Relaxed structures from a DFT study of the reaction O-Ni(iPr-amd)* + H2 → O-NiH* + HiPr-amd (co-reactant's ligand exchange; following O-H* + Ni(iPr-amd)2 → O-Ni(iPr-amd)* + HiPr-amd; the grafted Ni is bonded to one O and one OH of the surface; iPr-amd = N,N'-diisopropylacetamidinato) on α-cristobalite SiO2(101) with 4.9 single silanols per nm²

They can include metastable forms and reference structures, such as a clean host or a free molecule. Learned potentials proposed many of the starting structures, and made any amorphous part.

A slab (C8H34N2NiO64Si32), relaxed in r2SCAN+rVV10 with the first 40 atoms held:
141
Lattice="12.8567 0 0 -2.0524 12.6918 0 0 0 25" pbc="T T F"
H 7.08 2.814 6
H 3.353 5.987 6
H -0.375 9.16 6
H 8.755 12.333 6
H 1.73 0.184 6.474
H 10.859 3.357 6.474
H 7.132 6.53 6.474
H 3.405 9.703 6.474
O 5.86 1.102 7.332
O 2.133 4.275 7.332
O 11.262 7.448 7.332
O 7.535 10.621 7.332
Si 6.589 2.542 7.355
Si 2.862 5.715 7.355
Si -0.866 8.888 7.355
Si 8.264 12.061 7.355
Si 2.254 0.294 7.843
O 9.266 0.518 7.774
Si 11.383 3.467 7.843
O 5.539 3.691 7.774
Si 7.656 6.64 7.843
O 1.812 6.864 7.774
Si 3.929 9.813 7.843
O 10.942 10.037 7.774
O 0 2.816 7.898
O 9.129 5.989 7.898
O 5.402 9.162 7.898
O 1.675 12.335 7.898
Si 5.232 0.017 8.345
O 2.383 1.84 8.29
Si 1.505 3.19 8.345
O 11.512 5.013 8.29
Si 10.634 6.363 8.345
O 7.785 8.186 8.29
Si 6.907 9.536 8.345
O 4.058 11.358 8.29
O 7.806 2.577 8.414
O 4.078 5.75 8.414
O 0.351 8.923 8.414
O 9.48 12.096 8.414
Si 1.648 8.063 8.845
Si 10.784 11.242 8.85
Si 9.104 1.715 8.862
O 10.407 2.673 8.864
Si 5.376 4.893 8.862
O 6.682 5.844 8.864
O 2.95 9.019 8.867
O -0.772 12.197 8.865
O 5.204 0.699 9.804
O 1.536 3.854 9.809
O 10.632 6.987 9.835
O 6.964 10.163 9.823
O 1.412 7.47 10.328
O 8.926 1.135 10.362
O 5.173 4.365 10.381
O 10.642 10.677 10.359
O 0.106 2.159 11.203
Si 0.865 3.592 11.242
O 5.504 8.503 11.249
Si 4.637 0.46 11.288
O 9.239 5.322 11.319
Si 9.997 6.755 11.3
Si 6.291 9.924 11.265
O 1.861 11.691 11.31
O 5.264 11.13 11.543
O -0.176 4.776 11.584
O 3.568 1.597 11.704
O 8.991 7.966 11.655
Si 1.95 7.634 11.841
Si 9.388 1.306 11.91
Si 5.651 4.548 11.923
Si -1.743 10.897 11.891
O 3.423 7.013 11.993
O 10.894 0.756 12.138
O 7.118 3.918 12.127
O 2.104 9.204 12.216
O -0.255 10.307 12.172
O 5.867 0.529 12.313
O 9.459 2.87 12.312
Si 1.319 10.59 12.345
O -1.631 12.46 12.288
Si 12.435 1.149 12.361
O 2.025 3.631 12.361
Si 8.662 4.272 12.42
O 5.773 6.101 12.369
O 11.19 6.788 12.397
Si 4.929 7.478 12.37
O 7.453 9.941 12.391
Si -0.37 5.893 12.744
Si 3.322 2.769 12.804
O 0.918 6.874 12.827
Si 8.791 9.118 12.787
O 10.073 10.11 12.835
Si 5.009 12.192 12.755
O 8.399 0.444 12.857
O 4.612 3.742 12.873
O -0.18 1.875 13.808
O 5.066 8.163 13.837
O 8.803 4.909 13.906
H 4.864 9.107 13.937
O 1.627 11.161 13.886
H 0.754 1.979 14.057
O 4.54 11.393 14.051
O 2.851 2.168 14.233
H -0.467 4.221 14.221
O -0.676 5.161 14.165
H 9.685 5.173 14.194
O 8.658 8.496 14.274
H 0.829 11.456 14.345
H 7.554 2.037 14.538
H 7.849 8.013 14.466
H 3.313 1.494 14.794
Ni 3.071 12.078 14.968
H 1.308 0.071 15.142
H 2.679 8.29 15.333
H 1.946 8.167 15.368
H 6.388 12.403 15.394
H -0.413 11.047 15.535
C 7.563 2.341 15.585
H 6.832 3.142 15.711
H 8.552 2.741 15.813
C -0.557 12.053 15.949
N 3.797 0.281 16.03
N 5.936 0.609 16.134
C 8.309 0.066 16.413
C 7.245 1.151 16.483
H -1.472 11.987 16.538
C 4.807 0.915 16.703
H 9.258 0.468 16.77
C 0.615 12.475 16.83
H 5.982 11.904 17.035
H 1.403 10.488 17.129
H 2.322 0.617 17.456
H 7.188 1.495 17.523
H 3.686 2.418 17.695
C 1.039 11.321 17.736
C 4.594 1.837 17.857
H 5.429 2.523 17.973
H 0.197 10.965 18.334
H 1.842 11.615 18.413
H 4.473 1.282 18.79

A slab (C8H32N2NiO64Si32), relaxed in r2SCAN+rVV10 with the first 40 atoms held:
139
Lattice="12.8567 0 0 -2.0524 12.6918 0 0 0 25" pbc="T T F"
H 7.08 2.814 6
H 3.353 5.987 6
H -0.375 9.16 6
H 8.755 12.333 6
H 1.73 0.184 6.474
H 10.859 3.357 6.474
H 7.132 6.53 6.474
H 3.405 9.703 6.474
O 5.86 1.102 7.332
O 2.133 4.275 7.332
O 11.262 7.448 7.332
O 7.535 10.621 7.332
Si 6.589 2.542 7.355
Si 2.862 5.715 7.355
Si -0.866 8.888 7.355
Si 8.264 12.061 7.355
Si 2.254 0.294 7.843
O 9.266 0.518 7.774
Si 11.383 3.467 7.843
O 5.539 3.691 7.774
Si 7.656 6.64 7.843
O 1.812 6.864 7.774
Si 3.929 9.813 7.843
O 10.942 10.037 7.774
O 0 2.816 7.898
O 9.129 5.989 7.898
O 5.402 9.162 7.898
O 1.675 12.335 7.898
Si 5.232 0.017 8.345
O 2.383 1.84 8.29
Si 1.505 3.19 8.345
O 11.512 5.013 8.29
Si 10.634 6.363 8.345
O 7.785 8.186 8.29
Si 6.907 9.536 8.345
O 4.058 11.358 8.29
O 7.806 2.577 8.414
O 4.078 5.75 8.414
O 0.351 8.923 8.414
O 9.48 12.096 8.414
Si 1.649 8.064 8.843
Si 9.102 1.716 8.862
O 10.408 2.671 8.866
Si 5.377 4.894 8.859
O 6.683 5.844 8.864
O 2.951 9.021 8.866
Si 10.783 11.239 8.853
O -0.773 12.195 8.865
O 5.206 0.699 9.804
O 1.51 3.833 9.822
O 10.66 6.988 9.831
O 6.973 10.175 9.816
O 1.435 7.471 10.328
O 8.897 1.149 10.363
O 5.173 4.371 10.377
O 10.636 10.661 10.36
O 5.544 8.486 11.226
Si 4.639 0.462 11.289
O 0.133 2.16 11.301
Si 0.883 3.597 11.287
O 9.268 5.304 11.301
Si 10.034 6.734 11.291
Si 6.303 9.92 11.255
O 1.845 11.702 11.303
O 5.262 11.107 11.548
O -0.146 4.789 11.643
O 9.005 7.931 11.633
O 3.588 1.606 11.716
Si 1.988 7.649 11.834
Si 9.386 1.282 11.906
Si 5.682 4.544 11.909
Si -1.742 10.863 11.893
O 3.461 7.026 11.993
O 10.885 0.701 12.066
O 7.154 3.911 12.074
O 2.142 9.223 12.199
O -0.246 10.282 12.156
O 5.873 0.509 12.313
Si 1.323 10.589 12.335
O -1.649 12.421 12.302
Si 12.408 1.108 12.392
O 9.471 2.838 12.352
O 2.074 3.65 12.372
Si 8.696 4.25 12.4
O 5.818 6.096 12.368
O 11.209 6.779 12.399
Si 4.972 7.473 12.36
O 7.474 9.94 12.375
Si 3.36 2.779 12.822
Si -0.324 5.929 12.789
O 0.962 6.91 12.834
Si 8.788 9.079 12.758
O 10.091 10.041 12.838
Si 5.01 12.173 12.758
O 8.403 0.418 12.857
O 4.661 3.743 12.874
O 5.138 8.176 13.819
O 12.508 1.742 13.884
O 8.961 4.857 13.891
H 4.851 9.098 13.927
O 1.623 11.149 13.881
H 8.755 5.786 14.047
H 0.485 2.16 14.134
O 4.545 11.371 14.054
O 8.54 8.367 14.204
O 2.928 2.199 14.264
O -0.481 5.291 14.267
H 0.831 11.489 14.32
H 11.54 4.847 14.444
H 7.494 2.014 14.523
H 7.617 8.375 14.484
H 3.372 1.5 14.796
Ni 3.074 12.05 14.976
H 1.331 0.142 15.125
H -0.473 11.088 15.448
H 6.385 12.405 15.392
C 7.512 2.33 15.566
H 6.761 3.112 15.695
H 8.495 2.757 15.773
C -0.58 12.081 15.902
N 3.8 0.222 16.058
N 5.934 0.57 16.159
C 8.322 0.082 16.409
C 7.234 1.144 16.482
H -1.507 12.031 16.473
H 9.27 0.512 16.735
C 4.802 0.847 16.742
C 0.594 12.416 16.818
H 1.324 10.397 17.03
H 6.029 11.927 17.053
H 2.321 0.538 17.48
H 7.188 1.5 17.519
C 0.971 11.208 17.673
H 3.692 2.338 17.767
C 4.582 1.728 17.927
H 5.429 2.387 18.094
H 0.111 10.845 18.238
H 1.77 11.448 18.377
H 4.423 1.137 18.832

A slab (H16NiO64Si32), relaxed in r2SCAN+rVV10 with the first 40 atoms held:
113
Lattice="12.8567 0 0 -2.0524 12.6918 0 0 0 25" pbc="T T F"
H 7.08 2.814 6
H 3.353 5.987 6
H -0.375 9.16 6
H 8.755 12.333 6
H 1.73 0.184 6.474
H 10.859 3.357 6.474
H 7.132 6.53 6.474
H 3.405 9.703 6.474
O 5.86 1.102 7.332
O 2.133 4.275 7.332
O 11.262 7.448 7.332
O 7.535 10.621 7.332
Si 6.589 2.542 7.355
Si 2.862 5.715 7.355
Si -0.866 8.888 7.355
Si 8.264 12.061 7.355
Si 2.254 0.294 7.843
O 9.266 0.518 7.774
Si 11.383 3.467 7.843
O 5.539 3.691 7.774
Si 7.656 6.64 7.843
O 1.812 6.864 7.774
Si 3.929 9.813 7.843
O 10.942 10.037 7.774
O 0 2.816 7.898
O 9.129 5.989 7.898
O 5.402 9.162 7.898
O 1.675 12.335 7.898
Si 5.232 0.017 8.345
O 2.383 1.84 8.29
Si 1.505 3.19 8.345
O 11.512 5.013 8.29
Si 10.634 6.363 8.345
O 7.785 8.186 8.29
Si 6.907 9.536 8.345
O 4.058 11.358 8.29
O 7.806 2.577 8.414
O 4.078 5.75 8.414
O 0.351 8.923 8.414
O 9.48 12.096 8.414
Si 9.105 1.722 8.849
O 10.41 2.673 8.863
Si 5.378 4.896 8.854
O 6.682 5.846 8.863
Si 1.648 8.064 8.856
O 2.951 9.02 8.865
Si 10.772 11.239 8.854
O -0.772 12.184 8.866
O 1.537 3.798 9.838
O 10.674 7.006 9.82
O 6.971 10.15 9.825
O 5.29 0.595 9.861
O 8.88 1.181 10.346
O 5.177 4.357 10.363
O 1.437 7.504 10.358
O 10.506 10.705 10.355
O 9.191 5.358 11.23
O 1.662 11.671 11.221
Si 4.602 0.34 11.292
O 0.083 2.137 11.282
Si 0.883 3.546 11.288
Si 10.003 6.759 11.259
O 5.421 8.568 11.256
Si 6.276 9.947 11.259
O 5.345 11.229 11.521
O 3.65 1.597 11.625
O -0.128 4.758 11.614
O 8.997 7.973 11.587
Si 9.375 1.383 11.872
Si 5.665 4.574 11.895
Si 1.907 7.678 11.9
Si 10.98 10.866 11.892
O 10.833 0.718 12.046
O -0.41 10.207 12.027
O 7.135 3.945 12.103
O 3.394 7.107 12.108
O 9.524 2.945 12.278
O 5.768 6.136 12.306
O 1.955 9.247 12.319
Si 1.111 10.608 12.31
Si 12.359 1.109 12.402
O 2.052 3.54 12.408
Si 8.683 4.318 12.371
O 11.162 6.739 12.384
Si 4.929 7.519 12.399
O 7.409 9.908 12.407
O -1.719 12.409 12.354
O 5.668 0.188 12.52
O 8.301 0.66 12.829
Si 3.401 2.722 12.76
O 4.626 3.773 12.843
Si -0.383 5.872 12.764
Si 8.725 9.049 12.768
Si 5.117 12.198 12.809
O 0.895 6.857 12.852
O 9.982 10.06 12.868
O 8.982 4.95 13.842
O 1.232 11.338 13.813
O 12.551 1.729 13.885
O 5.206 8.148 13.869
H 12.349 2.658 14.042
H 8.683 5.851 14.025
H 0.786 12.189 13.961
O 3.231 1.866 14.134
H 4.925 9.058 14.06
Ni 3.108 11.41 14.133
O -0.639 5.107 14.177
O 8.485 8.232 14.155
O 4.925 11.42 14.184
H 11.3 5.124 14.476
H 7.597 8.321 14.521
H 2.917 2.306 14.927
H 3.042 10.37 15.096

A slab (H16NiO64Si32), relaxed in r2SCAN+rVV10 with the first 40 atoms held:
113
Lattice="12.8567 0 0 -2.0524 12.6918 0 0 0 25" pbc="T T F"
H 7.08 2.814 6
H 3.353 5.987 6
H -0.375 9.16 6
H 8.755 12.333 6
H 1.73 0.184 6.474
H 10.859 3.357 6.474
H 7.132 6.53 6.474
H 3.405 9.703 6.474
O 5.86 1.102 7.332
O 2.133 4.275 7.332
O 11.262 7.448 7.332
O 7.535 10.621 7.332
Si 6.589 2.542 7.355
Si 2.862 5.715 7.355
Si -0.866 8.888 7.355
Si 8.264 12.061 7.355
Si 2.254 0.294 7.843
O 9.266 0.518 7.774
Si 11.383 3.467 7.843
O 5.539 3.691 7.774
Si 7.656 6.64 7.843
O 1.812 6.864 7.774
Si 3.929 9.813 7.843
O 10.942 10.037 7.774
O 0 2.816 7.898
O 9.129 5.989 7.898
O 5.402 9.162 7.898
O 1.675 12.335 7.898
Si 5.232 0.017 8.345
O 2.383 1.84 8.29
Si 1.505 3.19 8.345
O 11.512 5.013 8.29
Si 10.634 6.363 8.345
O 7.785 8.186 8.29
Si 6.907 9.536 8.345
O 4.058 11.358 8.29
O 7.806 2.577 8.414
O 4.078 5.75 8.414
O 0.351 8.923 8.414
O 9.48 12.096 8.414
Si 9.109 1.72 8.849
Si 1.648 8.062 8.849
Si 10.773 11.239 8.845
O 10.408 2.677 8.861
Si 5.378 4.895 8.853
O 6.68 5.848 8.863
O 2.947 9.023 8.866
O -0.771 12.185 8.866
O 1.538 3.826 9.825
O 10.644 7.017 9.82
O 6.964 10.155 9.825
O 5.266 0.594 9.868
O 8.937 1.142 10.341
O 1.434 7.47 10.337
O 10.524 10.674 10.336
O 5.18 4.341 10.355
O 0.081 2.148 11.22
Si 4.588 0.373 11.311
Si 0.863 3.565 11.262
O 9.184 5.399 11.266
Si 9.99 6.8 11.279
O 5.394 8.608 11.267
Si 6.278 9.968 11.267
O 1.647 11.702 11.269
O 5.36 11.264 11.534
O -0.157 4.765 11.604
O 9.001 8.022 11.632
O 3.659 1.638 11.665
Si 9.407 1.407 11.868
Si 5.679 4.586 11.88
Si 1.919 7.653 11.869
Si 11.001 10.876 11.862
O -0.408 10.172 12.045
O 10.863 0.76 12.142
O 7.135 3.938 12.102
O 3.401 7.077 12.081
O 9.549 2.978 12.186
O 5.791 6.155 12.243
O 1.985 9.233 12.244
O -1.657 12.432 12.245
Si 1.116 10.576 12.286
Si 12.415 1.121 12.367
O 2.02 3.561 12.393
Si 8.678 4.327 12.376
O 11.176 6.784 12.378
Si 4.931 7.517 12.38
O 7.403 9.923 12.418
O 5.662 0.202 12.536
O 8.307 0.713 12.822
Si 3.385 2.793 12.776
O 4.626 3.819 12.843
Si -0.392 5.887 12.751
O 0.895 6.868 12.838
Si 8.743 9.111 12.812
Si 5.136 12.242 12.812
O 9.981 10.154 12.867
O -0.206 1.808 13.827
O 1.245 11.308 13.796
O 8.82 4.926 13.87
O 5.192 8.097 13.868
H 4.99 9.02 14.076
Ni 3.118 11.446 14.111
H 0.689 1.757 14.186
O 3.062 2.137 14.23
H 9.701 5.122 14.208
O -0.738 5.176 14.169
O 4.929 11.497 14.204
H -0.443 4.269 14.303
O 8.624 8.443 14.271
H 7.805 7.986 14.485
H 0.797 10.88 14.535
H 3.776 1.721 14.72
H 3.054 10.444 15.121

A slab (H16NiO64Si32, net moment 2 μB), relaxed in r2SCAN+rVV10 with the first 40 atoms held:
113
Lattice="12.8567 0 0 -2.0524 12.6918 0 0 0 25" pbc="T T F"
H 7.08 2.814 6
H 3.353 5.987 6
H -0.375 9.16 6
H 8.755 12.333 6
H 1.73 0.184 6.474
H 10.859 3.357 6.474
H 7.132 6.53 6.474
H 3.405 9.703 6.474
O 5.86 1.102 7.332
O 2.133 4.275 7.332
O 11.262 7.448 7.332
O 7.535 10.621 7.332
Si 6.589 2.542 7.355
Si 2.862 5.715 7.355
Si -0.866 8.888 7.355
Si 8.264 12.061 7.355
Si 2.254 0.294 7.843
O 9.266 0.518 7.774
Si 11.383 3.467 7.843
O 5.539 3.691 7.774
Si 7.656 6.64 7.843
O 1.812 6.864 7.774
Si 3.929 9.813 7.843
O 10.942 10.037 7.774
O 0 2.816 7.898
O 9.129 5.989 7.898
O 5.402 9.162 7.898
O 1.675 12.335 7.898
Si 5.232 0.017 8.345
O 2.383 1.84 8.29
Si 1.505 3.19 8.345
O 11.512 5.013 8.29
Si 10.634 6.363 8.345
O 7.785 8.186 8.29
Si 6.907 9.536 8.345
O 4.058 11.358 8.29
O 7.806 2.577 8.414
O 4.078 5.75 8.414
O 0.351 8.923 8.414
O 9.48 12.096 8.414
Si 5.38 4.896 8.85
Si 10.778 11.24 8.849
Si 9.101 1.716 8.851
O 10.409 2.667 8.864
O 6.682 5.85 8.863
Si 1.648 8.064 8.85
O 2.95 9.021 8.866
O -0.771 12.191 8.866
O 5.287 0.647 9.825
O 10.646 6.998 9.829
O 6.923 10.182 9.822
O 1.558 3.781 9.852
O 8.865 1.126 10.331
O 1.432 7.49 10.346
O 10.576 10.678 10.349
O 5.194 4.342 10.354
O 5.47 8.535 11.25
Si 4.631 0.416 11.265
O 0.1 2.137 11.292
Si 0.915 3.534 11.31
O 9.277 5.307 11.288
Si 10.022 6.744 11.296
Si 6.28 9.941 11.281
O 1.801 11.683 11.28
O 3.603 1.621 11.568
O -0.083 4.755 11.64
O 5.27 11.143 11.647
O 8.996 7.932 11.662
Si 9.383 1.303 11.854
Si 5.712 4.558 11.874
Si 1.956 7.657 11.867
Si 11.067 10.855 11.878
O 10.855 0.641 11.99
O 3.431 7.041 12.033
O 7.168 3.905 12.077
O -0.306 10.227 12.055
O 9.543 2.864 12.232
O 5.822 6.115 12.284
O 2.068 9.226 12.274
Si 1.232 10.595 12.321
O -1.671 12.407 12.319
O 5.762 0.45 12.419
Si 12.363 1.075 12.354
Si 8.716 4.246 12.385
O 11.222 6.765 12.381
Si 4.956 7.476 12.365
O 7.457 9.917 12.384
O 2.058 3.503 12.467
Si 3.447 2.719 12.743
O 8.368 0.548 12.849
O 4.653 3.782 12.821
Si -0.338 5.888 12.77
Si 8.776 9.075 12.799
O 10.059 10.062 12.845
Si 5.044 12.224 12.849
O 0.938 6.883 12.854
O 12.475 1.823 13.803
O 1.438 11.319 13.797
O 8.841 4.849 13.88
O 5.169 8.085 13.854
O 3.45 1.821 14.116
H 4.908 8.994 14.05
H 9.715 5.083 14.212
O -0.668 5.177 14.193
O 4.595 11.617 14.235
H -0.383 4.262 14.294
O 8.624 8.455 14.28
H 7.788 8.032 14.497
H 12.188 1.334 14.577
H 1.073 10.902 14.584
Ni 2.924 12.579 14.555
H 3.446 2.248 14.977
H 2.485 12.548 16.015

A slab (H16NiO64Si32, net moment 2 μB), relaxed in r2SCAN+rVV10 with the first 40 atoms held:
113
Lattice="12.8567 0 0 -2.0524 12.6918 0 0 0 25" pbc="T T F"
H 7.08 2.814 6
H 3.353 5.987 6
H -0.375 9.16 6
H 8.755 12.333 6
H 1.73 0.184 6.474
H 10.859 3.357 6.474
H 7.132 6.53 6.474
H 3.405 9.703 6.474
O 5.86 1.102 7.332
O 2.133 4.275 7.332
O 11.262 7.448 7.332
O 7.535 10.621 7.332
Si 6.589 2.542 7.355
Si 2.862 5.715 7.355
Si -0.866 8.888 7.355
Si 8.264 12.061 7.355
Si 2.254 0.294 7.843
O 9.266 0.518 7.774
Si 11.383 3.467 7.843
O 5.539 3.691 7.774
Si 7.656 6.64 7.843
O 1.812 6.864 7.774
Si 3.929 9.813 7.843
O 10.942 10.037 7.774
O 0 2.816 7.898
O 9.129 5.989 7.898
O 5.402 9.162 7.898
O 1.675 12.335 7.898
Si 5.232 0.017 8.345
O 2.383 1.84 8.29
Si 1.505 3.19 8.345
O 11.512 5.013 8.29
Si 10.634 6.363 8.345
O 7.785 8.186 8.29
Si 6.907 9.536 8.345
O 4.058 11.358 8.29
O 7.806 2.577 8.414
O 4.078 5.75 8.414
O 0.351 8.923 8.414
O 9.48 12.096 8.414
Si 10.779 11.242 8.845
Si 9.104 1.716 8.86
O 10.408 2.672 8.863
Si 5.377 4.893 8.856
O 6.681 5.846 8.864
Si 1.649 8.066 8.851
O 2.952 9.021 8.866
O -0.77 12.19 8.866
O 5.252 0.659 9.82
O 1.545 3.821 9.829
O 10.639 6.997 9.829
O 6.951 10.163 9.826
O 10.572 10.681 10.344
O 8.921 1.133 10.356
O 5.176 4.338 10.36
O 1.427 7.516 10.355
O 0.112 2.122 11.221
Si 4.641 0.408 11.282
Si 0.885 3.546 11.27
O 9.259 5.311 11.291
Si 10.012 6.744 11.295
O 5.497 8.503 11.256
Si 6.298 9.915 11.277
O 1.824 11.659 11.283
O 3.59 1.577 11.641
O -0.136 4.743 11.622
O 5.281 11.124 11.597
O 8.993 7.941 11.66
Si 9.41 1.315 11.894
Si 5.683 4.52 11.89
Si 1.953 7.648 11.878
Si 11.076 10.863 11.865
O 3.429 7.034 12.023
O -0.298 10.229 12.037
O 10.898 0.709 12.098
O 7.152 3.892 12.074
O 9.522 2.878 12.278
O 5.788 6.075 12.318
O 2.079 9.213 12.326
Si 1.238 10.575 12.317
O -1.615 12.417 12.295
O 5.819 0.439 12.374
Si 12.433 1.1 12.365
O 2.035 3.538 12.409
Si 8.69 4.259 12.394
O 11.212 6.773 12.378
Si 4.954 7.454 12.37
O 7.455 9.908 12.403
Si 3.378 2.718 12.778
O 4.646 3.712 12.84
Si -0.359 5.877 12.761
O 0.932 6.855 12.843
Si 8.791 9.081 12.803
O 10.06 10.088 12.835
Si 5.056 12.212 12.788
O 8.395 0.507 12.856
O -0.229 1.804 13.824
O 8.798 4.896 13.878
O 5.142 8.084 13.853
O 1.415 11.224 13.857
H 5.031 9.034 13.985
H 0.767 11.906 14.081
H 0.666 1.795 14.187
O 3.042 2.019 14.209
H 9.676 5.08 14.231
O -0.7 5.173 14.184
O 4.691 11.451 14.151
H -0.431 4.256 14.303
O 8.679 8.459 14.285
H 7.932 7.885 14.477
H 3.739 1.573 14.717
Ni 3.081 11.702 14.962
H 4.543 0.224 15.677

A slab (H16NiO64Si32), relaxed in r2SCAN+rVV10 with the first 40 atoms held:
113
Lattice="12.8567 0 0 -2.0524 12.6918 0 0 0 25" pbc="T T F"
H 7.08 2.814 6
H 3.353 5.987 6
H -0.375 9.16 6
H 8.755 12.333 6
H 1.73 0.184 6.474
H 10.859 3.357 6.474
H 7.132 6.53 6.474
H 3.405 9.703 6.474
O 5.86 1.102 7.332
O 2.133 4.275 7.332
O 11.262 7.448 7.332
O 7.535 10.621 7.332
Si 6.589 2.542 7.355
Si 2.862 5.715 7.355
Si -0.866 8.888 7.355
Si 8.264 12.061 7.355
Si 2.254 0.294 7.843
O 9.266 0.518 7.774
Si 11.383 3.467 7.843
O 5.539 3.691 7.774
Si 7.656 6.64 7.843
O 1.812 6.864 7.774
Si 3.929 9.813 7.843
O 10.942 10.037 7.774
O 0 2.816 7.898
O 9.129 5.989 7.898
O 5.402 9.162 7.898
O 1.675 12.335 7.898
Si 5.232 0.017 8.345
O 2.383 1.84 8.29
Si 1.505 3.19 8.345
O 11.512 5.013 8.29
Si 10.634 6.363 8.345
O 7.785 8.186 8.29
Si 6.907 9.536 8.345
O 4.058 11.358 8.29
O 7.806 2.577 8.414
O 4.078 5.75 8.414
O 0.351 8.923 8.414
O 9.48 12.096 8.414
Si 9.105 1.722 8.849
O 10.41 2.673 8.863
Si 5.378 4.896 8.855
O 6.682 5.846 8.863
Si 1.648 8.064 8.856
O 2.951 9.02 8.865
Si 10.772 11.239 8.854
O -0.772 12.184 8.865
O 1.538 3.798 9.837
O 10.674 7.005 9.82
O 6.971 10.149 9.826
O 5.291 0.595 9.86
O 8.882 1.181 10.347
O 5.174 4.357 10.364
O 1.436 7.504 10.358
O 10.506 10.708 10.356
O 9.185 5.361 11.231
O 1.66 11.674 11.221
Si 4.603 0.342 11.292
O 0.083 2.139 11.282
Si 0.881 3.548 11.286
Si 10.001 6.76 11.259
O 5.421 8.568 11.258
Si 6.275 9.947 11.26
O 5.346 11.23 11.521
O 3.654 1.601 11.624
O -0.13 4.762 11.608
O 8.998 7.977 11.585
Si 9.374 1.386 11.874
Si 5.662 4.573 11.896
Si 1.905 7.68 11.899
Si 10.98 10.869 11.893
O -0.41 10.21 12.028
O 10.833 0.722 12.05
O 7.132 3.945 12.103
O 3.392 7.107 12.108
O 9.521 2.948 12.279
O 5.764 6.135 12.307
O 1.954 9.249 12.317
Si 1.111 10.61 12.309
Si 12.36 1.112 12.403
O 2.047 3.543 12.408
Si 8.679 4.32 12.371
O 11.158 6.739 12.386
Si 4.927 7.518 12.4
O 7.409 9.909 12.409
O -1.719 12.413 12.354
O 5.668 0.188 12.52
O 8.3 0.661 12.829
Si 3.397 2.724 12.76
O 4.624 3.771 12.845
Si -0.385 5.873 12.762
Si 8.725 9.051 12.767
Si 5.118 12.198 12.81
O 0.892 6.859 12.851
O 9.981 10.065 12.869
O 8.978 4.953 13.843
O 1.233 11.34 13.813
O 12.556 1.736 13.884
O 5.203 8.147 13.87
H 12.34 2.663 14.041
H 8.683 5.855 14.025
H 0.793 12.195 13.959
O 3.212 1.873 14.137
H 4.923 9.057 14.062
Ni 3.109 11.408 14.132
O -0.639 5.102 14.173
O 8.488 8.23 14.152
O 4.926 11.419 14.184
H 11.302 5.124 14.476
H 7.604 8.323 14.527
H 2.775 2.288 14.883
H 3.044 10.365 15.091

A slab (H16NiO64Si32, net moment 2 μB), relaxed in r2SCAN+rVV10 with the first 40 atoms held:
113
Lattice="12.8567 0 0 -2.0524 12.6918 0 0 0 25" pbc="T T F"
H 7.08 2.814 6
H 3.353 5.987 6
H -0.375 9.16 6
H 8.755 12.333 6
H 1.73 0.184 6.474
H 10.859 3.357 6.474
H 7.132 6.53 6.474
H 3.405 9.703 6.474
O 5.86 1.102 7.332
O 2.133 4.275 7.332
O 11.262 7.448 7.332
O 7.535 10.621 7.332
Si 6.589 2.542 7.355
Si 2.862 5.715 7.355
Si -0.866 8.888 7.355
Si 8.264 12.061 7.355
Si 2.254 0.294 7.843
O 9.266 0.518 7.774
Si 11.383 3.467 7.843
O 5.539 3.691 7.774
Si 7.656 6.64 7.843
O 1.812 6.864 7.774
Si 3.929 9.813 7.843
O 10.942 10.037 7.774
O 0 2.816 7.898
O 9.129 5.989 7.898
O 5.402 9.162 7.898
O 1.675 12.335 7.898
Si 5.232 0.017 8.345
O 2.383 1.84 8.29
Si 1.505 3.19 8.345
O 11.512 5.013 8.29
Si 10.634 6.363 8.345
O 7.785 8.186 8.29
Si 6.907 9.536 8.345
O 4.058 11.358 8.29
O 7.806 2.577 8.414
O 4.078 5.75 8.414
O 0.351 8.923 8.414
O 9.48 12.096 8.414
Si 9.104 1.721 8.855
O 10.409 2.674 8.862
Si 5.376 4.891 8.852
O 6.679 5.846 8.864
Si 1.65 8.065 8.851
O 2.951 9.022 8.866
Si 10.78 11.24 8.856
O -0.772 12.192 8.864
O 5.279 0.66 9.815
O 1.537 3.823 9.827
O 10.666 7.002 9.823
O 6.889 10.167 9.831
O 5.171 4.311 10.346
O 8.904 1.172 10.358
O 1.452 7.496 10.352
O 10.599 10.693 10.369
Si 4.618 0.459 11.26
O 0.056 2.201 11.272
Si 0.87 3.603 11.273
O 9.171 5.387 11.261
Si 9.99 6.785 11.266
O 5.46 8.552 11.337
Si 6.247 9.97 11.301
O 1.739 11.745 11.273
O 3.594 1.674 11.537
O -0.124 4.833 11.585
O 9.003 8.019 11.578
O 5.252 11.191 11.644
Si 9.386 1.382 11.892
Si 5.671 4.516 11.873
Si 1.941 7.689 11.883
Si 11.06 10.899 11.908
O 10.857 0.748 12.098
O 7.142 3.889 12.079
O 3.408 7.073 12.113
O -0.311 10.299 12.149
O 5.801 6.083 12.237
O 2.057 9.269 12.248
O 9.536 2.951 12.277
Si 1.241 10.643 12.336
O -1.681 12.46 12.315
O 5.754 0.473 12.392
Si 12.39 1.146 12.392
O 2.027 3.6 12.405
Si 8.673 4.31 12.373
O 11.151 6.779 12.393
Si 4.954 7.447 12.414
O 7.45 9.991 12.382
Si 3.362 2.745 12.731
O 4.63 3.739 12.843
Si -0.378 5.929 12.753
O 0.891 6.93 12.848
Si 8.752 9.112 12.751
Si 5.025 12.305 12.823
O 8.341 0.63 12.855
O 10.04 10.089 12.862
O -0.179 1.764 13.873
O 8.944 4.926 13.858
O 5.236 7.967 13.923
O 1.6 11.259 13.856
H 8.638 5.823 14.041
H 1.399 12.202 13.983
O 3.13 1.898 14.11
H 12.393 2.669 14.053
O 8.489 8.317 14.147
O -0.615 5.144 14.16
O 4.76 11.637 14.244
H 2.226 1.941 14.447
H 4.552 8.509 14.362
H 11.329 5.164 14.474
H 7.578 8.368 14.463
Ni 3.333 10.711 14.841
H 3.155 9.214 15.063
